Simulation summary

We ran r²SCAN on BaInSn4 (F-43m) and found that its lightness in the CIE L*a*b* color space is 89, its color coordinate a* is 2, its b* is -1 and its chroma C* is 2.

When Li6CdPb (R-3m) is calculated with r²SCAN, the lightness in the CIE L*a*b* color space is 81, the color coordinate a* is 7, the b* is 31 and the chroma C* is 32.

When Y₂ScAuN (No. 123) is calculated with r²SCAN, the lightness in the CIE L*a*b* color space is 72, the color coordinate a* is -8, the b* is 8 and the chroma C* is 11.

We ran r²SCAN on CaY₂GeC (No. 123) and found that its lightness in the CIE L*a*b* color space is 70, its color coordinate a* is 1, its b* is 2 and its chroma C* is 2.

When Zr₅Mn (No. 65) is calculated with r²SCAN, the lightness in the CIE L*a*b* color space is 81, the color coordinate a* is 0.00, the b* is -1 and the chroma C* is 1.

When CaNi₄P₃ (No. 123) is calculated with r²SCAN, the lightness in the CIE L*a*b* color space is 70, the color coordinate a* is -3, the b* is 2 and the chroma C* is 4.

We ran r²SCAN on Y6Mg5Sb (Cmmm) and found that its lightness in the CIE L*a*b* color space is 79, its color coordinate a* is 2, its b* is 2 and its chroma C* is 3.

We ran r²SCAN on Rh₂Ir (No. 71) and found that its lightness in the CIE L*a*b* color space is 92, its color coordinate a* is -1, its b* is 2 and its chroma C* is 3.

When K₃Hg₄ (No. 71) is calculated with r²SCAN, the lightness in the CIE L*a*b* color space is 58, the color coordinate a* is 19, the b* is 3 and the chroma C* is 19.

We ran r²SCAN on Sc₆Ir₇Ga₁₆ (No. 225) and found that its lightness in the CIE L*a*b* color space is 77, its color coordinate a* is -5, its b* is 7 and its chroma C* is 9.

When Sr4MgZn (P4/mmm) is calculated with r²SCAN, the lightness in the CIE L*a*b* color space is 83, the color coordinate a* is 4, the b* is 16 and the chroma C* is 16.

When Nb₂PtAu₂ (No. 71) is calculated with r²SCAN, the lightness in the CIE L*a*b* color space is 79, the color coordinate a* is -1, the b* is 2 and the chroma C* is 2.

We ran r²SCAN on Ca₃MgAg₄ (No. 123) and found that its lightness in the CIE L*a*b* color space is 91, its color coordinate a* is -1, its b* is 5 and its chroma C* is 5.

We ran r²SCAN on BaPb₃ (No. 166) and found that its lightness in the CIE L*a*b* color space is 84, its color coordinate a* is 0.00, its b* is 0.00 and its chroma C* is 0.00.

We ran r²SCAN on Cu3AuGe (Cmcm) and found that its lightness in the CIE L*a*b* color space is 82, its color coordinate a* is 6, its b* is 8 and its chroma C* is 10.

When MnPd₅Sb (No. 123) is calculated with r²SCAN, the lightness in the CIE L*a*b* color space is 82, the color coordinate a* is 1, the b* is 3 and the chroma C* is 3.

When Ca₃RhPd₂ (No. 65) is calculated with r²SCAN, the lightness in the CIE L*a*b* color space is 84, the color coordinate a* is 0.00, the b* is 11 and the chroma C* is 11.

We ran r²SCAN on Sc₃Au₂Zn (No. 123) and found that its lightness in the CIE L*a*b* color space is 69, its color coordinate a* is 7, its b* is 6 and its chroma C* is 9.

When Ag₂AlSn (No. 123) is calculated with r²SCAN, the lightness in the CIE L*a*b* color space is 90, the color coordinate a* is 1, the b* is -2 and the chroma C* is 2.

We ran r²SCAN on BaPtIn6 (P4/mmm) and found that its lightness in the CIE L*a*b* color space is 82, its color coordinate a* is -1, its b* is -2 and its chroma C* is 2.

We ran r²SCAN on Ca₆RhAg₅ (No. 65) and found that its lightness in the CIE L*a*b* color space is 85, its color coordinate a* is -1, its b* is 7 and its chroma C* is 7.

We ran r²SCAN on HfTiSi (No. 189) and found that its lightness in the CIE L*a*b* color space is 76, its color coordinate a* is 3, its b* is 11 and its chroma C* is 11.

We ran r²SCAN on ZrAgAl (Pnma) and found that its lightness in the CIE L*a*b* color space is 77, its color coordinate a* is 2, its b* is 3 and its chroma C* is 3.

We ran r²SCAN on ZrNb2Si (Cmcm) and found that its lightness in the CIE L*a*b* color space is 79, its color coordinate a* is -2, its b* is 7 and its chroma C* is 7.

When ordered Zr₂Sn₀.₅Si₀.₅C (No. 187) is calculated with r²SCAN, the lightness in the CIE L*a*b* color space is 75, the color coordinate a* is 1, the b* is -1 and the chroma C* is 1.

When Cu₈Ge (No. 139) is calculated with r²SCAN, the lightness in the CIE L*a*b* color space is 86, the color coordinate a* is 6, the b* is 11 and the chroma C* is 12.

We ran r²SCAN+rVV10 on ordered Ba₀.₅Ca₀.₅RhSi (No. 99) and found that its lightness in the CIE L*a*b* color space is 73, its color coordinate a* is 1, its b* is 9 and its chroma C* is 9.

We ran r²SCAN on TiNb₂V₂B₆ (No. 65) and found that its lightness in the CIE L*a*b* color space is 76, its color coordinate a* is 1, its b* is 3 and its chroma C* is 3.

When YAuZn₂ (No. 63) is calculated with r²SCAN, the lightness in the CIE L*a*b* color space is 76, the color coordinate a* is 6, the b* is -2 and the chroma C* is 6.

When Nb₃Mn₂Fe (No. 123) is calculated with r²SCAN, the lightness in the CIE L*a*b* color space is 83, the color coordinate a* is 0.00, the b* is 1 and the chroma C* is 1.

We ran r²SCAN on Hf₂TiN₃ (No. 139) and found that its lightness in the CIE L*a*b* color space is 92, its color coordinate a* is -4, its b* is 20 and its chroma C* is 20.

We ran r²SCAN on BaNi₁₂B₆ (No. 166) and found that its lightness in the CIE L*a*b* color space is 78, its color coordinate a* is 0.00, its b* is 5 and its chroma C* is 5.